Simulation summary

Cd₂HgBe₂Se₅ (space group R3m), keeping the Cd₂HgBe₂S₅ lattice
functional: RS-DDH
calculated band gap: 1.71 eV

La₂Ni₂Zn (space group Immm)
functional: LDA
calculated band gap: 0.00 eV

KLiI₂ (space group Cmcm)
functional: HSE06
calculated band gap: 4.83 eV

VSeBr (space group P21/m), at 2 GPa
functional: revTPSS
calculated band gap: 0.41 eV

Bi₂GeO₅ (space group Cmc2₁), +3% equibiaxial strain in (001)
functional: MVS
calculated band gap: 3.36 eV
experimental value: Bi2GeO5 (orthorhombic, Cmc21): optical gap 3.35 eV (powder, nanostructure, from absorption edge near 370 nm, nanosheet microflowers, UV-vis diffuse reflectance)

Sr₂Sc₂O₅ (space group C2/m)
functional: optB88-vdW
calculated band gap: 3.33 eV

RhZn₂Ga (space group P6₃/mmc)
functional: HSE06
calculated band gap: 0.00 eV

PtCo₂NiGe₂ (space group Pmm2)
functional: rev-vdW-DF2
calculated band gap: 0.00 eV

Cs₂TlVSe₄ (space group I-42m), at 2 GPa
functional: HSE06
calculated band gap: 2.29 eV

CsRb3TeSe (space group I212121)
functional: HSE06
calculated band gap: 2.53 eV

SrCaTe₂ (space group P4/mmm)
functional: HSE06
calculated band gap: 2.42 eV

RbO₂Cl (space group Cmcm), +1.8% [001]/[100] shear strain
functional: HSE06
calculated band gap: 4.28 eV